Simulation summary

1. (110) tetragonal Sr2PdAg surface (space group #123), 10.6 Å film: MVS (remark: doubtful) mean density of states in a window of roughly ±0.2 eV centred on E_F 0.521 states/eV per atom